[r2SCAN+rVV10, for the best-conducting or the mean polarisation] intermetallic Li2SnBi in Fm-3m: energy of the lowest plasmon for the best-conducting or the mean polarisation = 3.82 eV
[r2SCAN, for the best-conducting or the mean polarisation] Ba2Ca2Hg in I4/mmm (remark: above a zero of ε1 at 3.89 eV that is too damped to count): energy of the lowest plasmon for the best-conducting or the mean polarisation = 7.11 eV
[r2SCAN, for the best-conducting or the mean polarisation] PdAsS in P213 (remark: above a zero of ε1 at 0.31 eV that is too damped to count): energy of the lowest plasmon for the best-conducting or the mean polarisation = 20.26 eV
[PBEsol, for the best-conducting or the mean polarisation] intermetallic BaPd2Sn2 in P4/nmm, wavelength: 532, thickness: 10: energy of the lowest plasmon for the best-conducting or the mean polarisation = 11.06 eV
[r2SCAN, for the best-conducting or the mean polarisation] Zr2AsTe2 in R-3m (remark: above a zero of ε1 at 1.30 eV that is too damped to count): energy of the lowest plasmon for the best-conducting or the mean polarisation = 17.83 eV
[r2SCAN, for the best-conducting or the mean polarisation] intermetallic Mg2AgGa in Fm-3m: energy of the lowest plasmon for the best-conducting or the mean polarisation = 11.88 eV
[r2SCAN, for the best-conducting or the mean polarisation] Th2IrC2 in I4/mmm: energy of the lowest plasmon for the best-conducting or the mean polarisation = 5.87 eV
[PBEsol, for the best-conducting or the mean polarisation] lithium germanide (Li3Ge) in Fm-3m, wavelength: 555, thickness: 10: energy of the lowest plasmon for the best-conducting or the mean polarisation = 2.17 eV
[r2SCAN, for the best-conducting or the mean polarisation] Ca4Ga3Si5 in Fmm2 (remark: above a zero of ε1 at 1.75 eV that is too damped to count): energy of the lowest plasmon for the best-conducting or the mean polarisation = 13.99 eV
[PBEsol, for the best-conducting or the mean polarisation] Ti2Ag2Al in I4/mmm, wavelength: 300, thickness: 10 (remark: above a zero of ε1 at 1.49 eV that is too damped to count): energy of the lowest plasmon for the best-conducting or the mean polarisation = 12.23 eV
[PBEsol, for the best-conducting or the mean polarisation] NaB2P2 in Pmm2, wavelength: 633, thickness: 10: energy of the lowest plasmon for the best-conducting or the mean polarisation = 2.06 eV
[r2SCAN, for the best-conducting or the mean polarisation] potassium copper sulfide (KCu2S2) in Pnnm: energy of the lowest plasmon for the best-conducting or the mean polarisation = 1.75 eV
[PBEsol, for the best-conducting or the mean polarisation] PtAsS in P213, wavelength: 633, thickness: 200 (remark: above a zero of ε1 at 1.54 eV that is too damped to count): energy of the lowest plasmon for the best-conducting or the mean polarisation = 20.88 eV
[PBEsol, for the best-conducting or the mean polarisation] lithium copper silicide (LiCu2Si2) in I4/mmm, wavelength: 800, thickness: 10 (remark: above a zero of ε1 at 2.47 eV that is too damped to count): energy of the lowest plasmon for the best-conducting or the mean polarisation = 16.38 eV
[r2SCAN, for the best-conducting or the mean polarisation] intermetallic BaTl6 in R-3: energy of the lowest plasmon for the best-conducting or the mean polarisation = 9.84 eV
[r2SCAN+rVV10, for the best-conducting or the mean polarisation] barium cadmium germanide (BaCd2Ge2) in I4/mmm: energy of the lowest plasmon for the best-conducting or the mean polarisation = 11.27 eV
[r2SCAN, for the best-conducting or the mean polarisation] barium bismuth antimonide (BaBi2Sb) in P4/mmm: energy of the lowest plasmon for the best-conducting or the mean polarisation = 11.02 eV
[r2SCAN, for the best-conducting or the mean polarisation] intermetallic Sr2Pt in Pnma, wavelength: 633, thickness: 10: energy of the lowest plasmon for the best-conducting or the mean polarisation = 2.79 eV
[r2SCAN+rVV10, for the best-conducting or the mean polarisation] thallium telluride (TlTe3) in Cmcm: energy of the lowest plasmon for the best-conducting or the mean polarisation = 12.85 eV
[r2SCAN, for the best-conducting or the mean polarisation] copper zirconium sulfide (CuZrS2) in P3m1 (remark: above a zero of ε1 at 1.26 eV that is too damped to count): energy of the lowest plasmon for the best-conducting or the mean polarisation = 19.66 eV
[r2SCAN, for the best-conducting or the mean polarisation] intermetallic CaPb2Sn in P4/mmm: energy of the lowest plasmon for the best-conducting or the mean polarisation = 12.85 eV
[PBEsol, for the best-conducting or the mean polarisation] intermetallic Mg3In in I4/mmm, wavelength: 300, thickness: 10: energy of the lowest plasmon for the best-conducting or the mean polarisation = 11.07 eV
[PBEsol, for the best-conducting or the mean polarisation] niobium carbide (Nb9C8) in P-31m, wavelength: 633, thickness: 10 (remark: above a zero of ε1 at 2.76 eV that is too damped to count): energy of the lowest plasmon for the best-conducting or the mean polarisation = 22.67 eV
[r2SCAN, for the best-conducting or the mean polarisation] ZrCuSi in Pnma: energy of the lowest plasmon for the best-conducting or the mean polarisation = 17.87 eV